Simulation summary

NaFePO4 (Pnma); r2SCAN+U; density: 3.55 g/cm³ [observed: density 3.66 g/cm³ (maricite)]
rhombohedral AlTeS2 (#166); r2SCAN (remark: elastically unstable); density: 4.21 g/cm³
monoclinic AuSnSbTe3 (#11); r2SCAN+rVV10; density: 7.61 g/cm³
orthorhombic Sc2PdZn3 (#69); r2SCAN; density: 6.40 g/cm³
orthorhombic BaAuZn2Ga (#44); r2SCAN; density: 7.92 g/cm³
monoclinic C6H8N2O4S (#11); r2SCAN+rVV10; density: 1.64 g/cm³
MgV3(SO4)6 (P1); r2SCAN+U; density: 2.86 g/cm³
InSn4 (Immm); r2SCAN; density: 7.18 g/cm³
tetragonal La2PtAu3Zn4 (#115); r2SCAN; density: 10.8 g/cm³
monoclinic ScNb (#11); r2SCAN; density: 5.54 g/cm³
BaO2 (Cmce); r2SCAN; density: 5.31 g/cm³ [observed: BaO2 (tetragonal, I4/mmm): density 5.43 g/cm³]
orthorhombic La3Rh2Ag2Ge4 (#71); r2SCAN; density: 7.91 g/cm³
cubic Rb3ScF6 (#225); r2SCAN (remark: elastically unstable); density: 3.48 g/cm³
rock-salt VN (#225); r2SCAN; density: 6.05 g/cm³ [observed: density 6 g/cm³]
orthorhombic YWFe6Co5 (#44); r2SCAN; density: 8.83 g/cm³
monoclinic ZrVTe4 (#10); r2SCAN+rVV10; density: 6.41 g/cm³
cubic Y6Al2O (#225); r2SCAN; density: 4.58 g/cm³
tetragonal CrMn2Fe5 (#139); r2SCAN; density: 7.43 g/cm³
hexagonal CeHS (#194); r2SCAN; density: 5.51 g/cm³
monoclinic Ce3Si2S8I (#15); r2SCAN; density: 4.16 g/cm³ [observed: density 4.201 g/cm³ (monoclinic, calculated from X-ray cell)]
orthorhombic Bi3TeO7 (#20); r2SCAN; density: 8.54 g/cm³
orthorhombic La2IrGe3 (#69); r2SCAN; density: 8.27 g/cm³
rhombohedral Zr3TaCr8 (#160); r2SCAN; density: 8.18 g/cm³
orthorhombic AlTe (#42); r2SCAN+rVV10 (remark: elastically unstable); density: 4.05 g/cm³
tetragonal HoCuP2 (#129); r2SCAN; density: 7.28 g/cm³
monoclinic Bi4PdO7 (#12); r2SCAN; density: 9.89 g/cm³
cubic CrTaF6 (#225); r2SCAN+U; density: 3.84 g/cm³
monoclinic Au7Sb (#12); r2SCAN; density: 16.8 g/cm³
hexagonal CaLa5Zn3 (#193); r2SCAN; density: 5.85 g/cm³
cubic GeV4Se4S4 (#216); r2SCAN; density: 4.72 g/cm³
tetragonal NiCu4Zn5 (#123); r2SCAN; density: 8.66 g/cm³
cubic IrPdCuSn (#216); r2SCAN (remark: elastically unstable); density: 13.2 g/cm³